DFT results

Task: estimate the r2SCAN+rVV10 result for a shorted MIM capacitor with a wurtzite AlN(0001) layer and SrMoO3(001) electrodes (SrO termination) (8 cation planes thick, cubic perovskite SrMoO3 strained to fit the film, single domain, at the interface that the polarization points away from) (remark: not checked against measurements; an electrode reconstructed; an interface reacted).
Answer: height of the first electrode layer above the film's outermost cations 2.74 angstrom, out-of-plane buckling of the electrode's atomic layer adjacent to the film 3.00 angstrom, electrode Bader charge (half nearest the interface) 3.04 e/nm², mean N Bader charge (outermost N sites of the film) -2.18 e and largest outward offset of the film's N from its terminal cation layer 3.23 angstrom

Task: estimate the r2SCAN+rVV10 result for a hexagonal wurtzite GaN(0001) slab between the N-terminated (111) surfaces of two HfN electrodes shorted together (8 cation planes thick, rock-salt HfN strained to fit the film, abrupt single-domain model, at the interface that the polarization points toward) (remark: not checked against measurements; an electrode reconstructed).
Answer: height of the first electrode layer above the film's outermost cations 1.93 angstrom, out-of-plane buckling of the electrode's atomic layer adjacent to the film 0.00 angstrom, electrode Bader charge (half nearest the interface) -4.42 e/nm², mean N Bader charge (outermost N sites of the film) -1.61 e and largest outward offset of the film's N from its terminal cation layer -0.64 angstrom

Q: What does r2SCAN+rVV10 give for a shorted capacitor of polar (Pca21) Hf0.5Zr0.5O2 (001) between Ti-ended TiN(111) electrodes (8 cation planes thick, ordered alloy, rock-salt TiN strained to fit the film, abrupt single-domain model, polarization counted from cubic fluorite, with 1/2 O removed for each outermost cation at its top interface, polarized toward the top interface, at the interface that the polarization points toward) (remark: not checked against measurements; the film became distorted at an interface; the film reconstructed here)?
A: The height of the first electrode layer above the film's outermost cations is 2.57 angstrom, the out-of-plane buckling of the electrode's atomic layer adjacent to the film is 0.16 angstrom, the electrode Bader charge (half nearest the interface) is 3.14 e/nm², the mean O Bader charge (outermost O sites of the film) is -1.45 e and the largest outward offset of the film's O from its terminal cation layer is 1.25 angstrom.

Task: estimate the r2SCAN+rVV10 result for a shorted W(110)/t-Hf0.5Zr0.5O2(100) (P42/nmc)/W(110) capacitor (8 cation planes thick, ordered alloy, clamped to the polar phase's lattice, pseudocubic indices, fourfold axis in the plane along the polar phase's long axis, bcc W strained to fit the film, abrupt single-domain model, at the narrower of its two interfaces) (remark: not checked against measurements).
Answer: height of the first electrode layer above the film's outermost cations 2.67 angstrom, out-of-plane buckling of the electrode's atomic layer adjacent to the film 0.25 angstrom, electrode Bader charge (half nearest the interface) 1.99 e/nm², mean O Bader charge (outermost O sites of the film) -1.27 e and largest outward offset of the film's O from its terminal cation layer 1.18 angstrom

Q: What does r2SCAN+rVV10 give for a ferroelectric Pca2_1 Hf0.5Zr0.5O2(111) film sandwiched between Ru(0001) electrodes under short-circuit conditions (6 cation planes thick, ordered alloy, hcp Ru strained to fit the film, abrupt single-domain model, polarization counted from cubic fluorite, with Si in place of all the outermost cations at its top interface, polarized away from the top interface, at the interface that the polarization points away from) (remark: not checked against measurements; the film became distorted at an interface; the film reconstructed here)?
A: The height of the first electrode layer above the film's outermost cations is 2.75 angstrom, the out-of-plane buckling of the electrode's atomic layer adjacent to the film is 0.13 angstrom, the electrode Bader charge (half nearest the interface) is 2.44 e/nm², the mean O Bader charge (outermost O sites of the film) is -1.47 e and the largest outward offset of the film's O from its terminal cation layer is 0.81 angstrom.

Task: estimate the r2SCAN+rVV10 result for a wurtzite-phase Al0.67Sc0.33N(0001) layer between two platinum (111) contacts held at the same potential (8 cation planes thick, ordered alloy with zigzag chains of the rarer cation, fcc Pt strained to fit the film, abrupt single-domain model, with Mg in place of all the outermost cations at its top interface, polarized toward the top interface, polarity named as it started, at the interface that the polarization points away from) (remark: not checked against measurements; the film didn't stay uniform, so its phase and any polarization are only the starting ones).
Answer: height of the first electrode layer above the film's outermost cations 2.57 angstrom, out-of-plane buckling of the electrode's atomic layer adjacent to the film 0.41 angstrom, electrode Bader charge (half nearest the interface) 0.50 e/nm², mean N Bader charge (outermost N sites of the film) -1.84 e and largest outward offset of the film's N from its terminal cation layer 0.49 angstrom

Task: estimate the r2SCAN+rVV10 result for a ferroelectric Pca2_1 ZrO2(001) film sandwiched between Zr(0001) electrodes under short-circuit conditions (8 cation planes thick, hcp Zr strained to fit the film, abrupt single-domain model, polarization counted from cubic fluorite, at the interface that the polarization points away from) (remark: not checked against measurements; the electrode is strained by up to 6.2%; an electrode reconstructed).
Answer: height of the first electrode layer above the film's outermost cations 2.80 angstrom, out-of-plane buckling of the electrode's atomic layer adjacent to the film 1.05 angstrom, electrode Bader charge (half nearest the interface) 6.09 e/nm², mean O Bader charge (outermost O sites of the film) -1.40 e and largest outward offset of the film's O from its terminal cation layer 1.69 angstrom

Q: What does r2SCAN+rVV10 give for a hexagonal wurtzite Al0.67Sc0.33N(0001) slab between the N-terminated (111) surfaces of two VN electrodes shorted together (8 cation planes thick, ordered alloy with zigzag chains of the rarer cation, rock-salt VN strained to fit the film, abrupt single-domain model, at the interface that the polarization points away from) (remark: not checked against measurements; an electrode reconstructed)?
A: The height of the first electrode layer above the film's outermost cations is 2.47 angstrom, the out-of-plane buckling of the electrode's atomic layer adjacent to the film is 0.28 angstrom, the electrode Bader charge (half nearest the interface) is -0.05 e/nm², the mean N Bader charge (outermost N sites of the film) is -1.77 e and the largest outward offset of the film's N from its terminal cation layer is 0.84 angstrom.

Q: What does r2SCAN+rVV10 give for a wurtzite-phase AlN(0001) layer between two nickel (110) contacts held at the same potential (8 cation planes thick, fcc Ni strained to fit the film, abrupt single-domain model, at the interface that the polarization points toward) (remark: not checked against measurements)?
A: The height of the first electrode layer above the film's outermost cations is 2.05 angstrom, the out-of-plane buckling of the electrode's atomic layer adjacent to the film is 0.28 angstrom, the electrode Bader charge (half nearest the interface) is -5.66 e/nm², the mean magnetic moment in the electrode's first plane is 0.52 μB, the mean N Bader charge (outermost N sites of the film) is -2.36 e and the largest outward offset of the film's N from its terminal cation layer is -0.49 angstrom.

Task: estimate the r2SCAN+rVV10 result for a hexagonal wurtzite Al0.75Sc0.25N(0001) slab between the N-terminated (111) surfaces of two ZrN electrodes shorted together (8 cation planes thick, ordered alloy with zigzag chains of the rarer cation, rock-salt ZrN strained to fit the film, single domain, at the interface that the polarization points away from) (remark: not checked against measurements; an electrode reconstructed; an interface reacted; the film reconstructed here).
Answer: height of the first electrode layer above the film's outermost cations 3.21 angstrom, out-of-plane buckling of the electrode's atomic layer adjacent to the film 0.12 angstrom, electrode Bader charge (half nearest the interface) 3.15 e/nm², mean N Bader charge (outermost N sites of the film) -2.13 e and largest outward offset of the film's N from its terminal cation layer 0.45 angstrom

Task: estimate the r2SCAN+rVV10 result for a wurtzite AlN(0001) thin film sandwiched between CoSi2(110) electrodes under short-circuit conditions (8 cation planes thick, fluorite-type CoSi2 strained to fit the film, abrupt single-domain model, at the interface that the polarization points toward) (remark: not checked against measurements).
Answer: height of the first electrode layer above the film's outermost cations 2.39 angstrom, out-of-plane buckling of the electrode's atomic layer adjacent to the film 0.20 angstrom, electrode Bader charge (half nearest the interface) -5.86 e/nm², mean N Bader charge (outermost N sites of the film) -2.40 e and largest outward offset of the film's N from its terminal cation layer -0.58 angstrom

Task: estimate the r2SCAN+rVV10 result for a wurtzite AlN(0001) capacitor with Ti(0001) electrodes under short-circuit boundary conditions (8 cation planes thick, hcp Ti strained to fit the film, single domain, at the interface that the polarization points away from) (remark: not checked against measurements; the electrode is strained by up to 5.9%; an interface reacted).
Answer: height of the first electrode layer above the film's outermost cations 2.08 angstrom, out-of-plane buckling of the electrode's atomic layer adjacent to the film 0.00 angstrom, electrode Bader charge (half nearest the interface) 26.70 e/nm², mean N Bader charge (outermost N sites of the film) -1.87 e and largest outward offset of the film's N from its terminal cation layer 3.19 angstrom

Task: estimate the r2SCAN+rVV10 result for a shorted capacitor of polar (Pca21) Hf0.5Zr0.5O2 (001) between Au(111) electrodes (8 cation planes thick, ordered alloy, fcc Au strained to fit the film, abrupt single-domain model, polarization counted from cubic fluorite, at the interface that the polarization points away from) (remark: not checked against measurements; an electrode reconstructed; the film reconstructed here).
Answer: height of the first electrode layer above the film's outermost cations 3.29 angstrom, out-of-plane buckling of the electrode's atomic layer adjacent to the film 0.10 angstrom, electrode Bader charge (half nearest the interface) 1.79 e/nm², mean O Bader charge (outermost O sites of the film) -1.21 e and largest outward offset of the film's O from its terminal cation layer 1.23 angstrom

Task: estimate the r2SCAN+rVV10 result for a SrRuO3/t-BaTiO3 (P4mm)/SrRuO3 (001) junction with RuO2-terminated electrodes at zero bias (short circuit) (17 cation planes thick, ending in BaO, at -2% biaxial strain, cubic perovskite SrRuO3 strained to fit the film, abrupt single-domain model, at the interface that the polarization points away from) (remark: not checked against measurements).
Answer: height of the first electrode layer above the film's outermost cations 2.14 angstrom, out-of-plane buckling of the electrode's atomic layer adjacent to the film 0.10 angstrom, electrode Bader charge (half nearest the interface) -0.84 e/nm², mean O Bader charge (outermost O sites of the film) -1.18 e and largest outward offset of the film's O from its terminal cation layer 0.10 angstrom

Task: estimate the r2SCAN+rVV10 result for a hexagonal wurtzite Al0.67Sc0.33N(0001) slab between the Si-terminated (111) surfaces of two CoSi2 electrodes shorted together (8 cation planes thick, ordered alloy with zigzag chains of the rarer cation, fluorite-type CoSi2 strained to fit the film, abrupt single-domain model, at the interface that the polarization points toward) (remark: not checked against measurements; an electrode reconstructed).
Answer: height of the first electrode layer above the film's outermost cations 2.37 angstrom, out-of-plane buckling of the electrode's atomic layer adjacent to the film 0.21 angstrom, electrode Bader charge (half nearest the interface) -4.50 e/nm², mean N Bader charge (outermost N sites of the film) -2.22 e and largest outward offset of the film's N from its terminal cation layer -0.50 angstrom

Q: What does r2SCAN+rVV10 give for a shorted capacitor of polar (Pca21) Hf0.5Zr0.5O2 (001) between Si-ended CoSi2(001) electrodes (12 cation planes thick, ordered alloy, fluorite-type CoSi2 strained to fit the film, abrupt single-domain model, polarization counted from cubic fluorite, at the interface that the polarization points away from) (remark: not checked against measurements; the electrode is strained by up to 5.1%)?
A: The height of the first electrode layer above the film's outermost cations is 2.85 angstrom, the out-of-plane buckling of the electrode's atomic layer adjacent to the film is 0.10 angstrom, the electrode Bader charge (half nearest the interface) is 4.17 e/nm², the mean O Bader charge (outermost O sites of the film) is -1.50 e and the largest outward offset of the film's O from its terminal cation layer is 1.22 angstrom.